Simulation summary

At the r²SCAN ΔSCF on r²SCAN+rVV10 geometries level, a Cl atom (in Cl2HSi; bonded to Si, and to Cu of the surface) of reacted SiHCl3 (split into Cl2HSi (on Cu and O) and Cl (on Cu)) on clean Cu2O(111) surface (surface coverage 0.81 nm⁻²) (remark: not checked against measurements; another termination may be more stable; the surface is metastable, as it has a lower form; includes a rearrangement of the slab; other products may be lower) shows a core-level Cl 2p3/2 binding-energy shift (relative to Cl bonded to Si in gaseous SiHCl3) of -0.91 eV, an initial-state part of the Cl 2p3/2 shift (relative to Cl bonded to Si in gaseous SiHCl3) of 1.15 eV and a final-state (screening) part of the Cl 2p3/2 shift (relative to Cl bonded to Si in gaseous SiHCl3) of -2.06 eV. At the PBEsol ΔSCF on r²SCAN+rVV10 geometries level, a Cl atom (bonded to Si, and to Hf of the surface) of intact adsorbed SiMe3Cl on F/a-HfO2 at 6.7 F atoms nm⁻² (surface coverage 0.84 nm⁻²) (remark: not checked against measurements; one small patch, and a learned potential made the glass; the surface is metastable, as it has a lower form) shows a core-level Cl 2p3/2 binding-energy shift (relative to Cl bonded to Si in gaseous SiMe3Cl) of 0.35 eV.